DFT results

Ru4AlGe3 in #229 was studied in DFT (PBE), where its atomic volume equals 13.8 Å³/atom. AlGa2As3 in #119 was studied in PBE+D3, where its atomic volume equals 23.3 Å³/atom. Within DFT (PBEsol), neutral Nb on the Hf site (NbHf) in a sheet of HfNbS4 (under +1% of biaxial strain in its plane, 36-atom cell) is found to have a thickness excluding van der Waals radii of 3.163 Å, an average outward movement of the atoms coordinating the defect site of -0.019 Å and a maximum change in position of a host atom of 0.222 Å. the AlSb (110) surface in #216 (10.9 Å film) was studied in DFT (r2SCAN), where its electron affinity χ equals 4.27 eV. Experimentally, it has an electron affinity of 3.65 eV (single crystal, (110) face, photoelectric threshold minus gap). Within PBE+D3(BJ), an isolated sheet of Sb2SeTe2 in #6 (2 layers) (remark: doubtful) is found to have an electron affinity χ of 4.60 eV. the ordered TiGe0.5Si1.5 (001) surface in #13 (6.4 Å film) was studied in DFT (r2SCAN), where its density of states within about 0.2 eV of the Fermi energy equals 0.767 states/eV per atom. Within DFT (PBEsol), the BAl2As2Sb (100) surface in #44 (3.9 Å film) is found to have an electron affinity χ of 3.87 eV. The (100) surface of FeB-type TiSi in Pnma (9.7 Å film) was studied in DFT (r2SCAN), where its density of states within about 0.2 eV of the Fermi energy equals 0.502 states/eV per atom. Within DFT (LDA), the AgCrS2 (11-20) surface in #160 (3.5 Å film) is found to have a largest local spin magnetic moment μ_spin of 2.947 μ_B. Within MACE-MPA-0+D3(BJ) (machine-learned potential), the (001) surface of Na3PSe4 in P-421c (11.2 Å film) is found to have a specific surface energy of 0.46 J m-2. SnSiO4 in Pc was studied in SCAN (remark: doubtful: it includes the strain energy of another functional's geometry), where its formation energy from the elements equals -2.25 eV/atom. Within optB88-vdW, the Mn2Fe3 (010) surface in #69 (7.8 Å film) is found to have a magnetization M of 1.81 μB per atom. GaInO3 in #146 was studied in DFT (PBE), where its computed band gap equals 1.65 eV. Experimentally, GaInO3 (β-Ga2O3 type, C2/m) has a band gap of 3.3 eV (approximate). the HfZrNbN3 (100) surface in #11 (16.7 Å film) was studied in DFT (PBE), where its density of states within about 0.2 eV of the Fermi energy equals 0.404 states/eV per atom. the Sc2AlN3 (001) surface in #139 (19.6 Å film) was studied in DFT (r2SCAN) (remark: doubtful: it includes the strain energy of another functional's geometry), where its specific surface energy equals 1.08 J m-2. Within DFT (LDA), an isolated sheet of ordered MoS0.25Se0.25Te1.5 in #6 (1 layer) is found to have a density of states within about 0.2 eV of the Fermi energy of 0.323 states/eV per atom.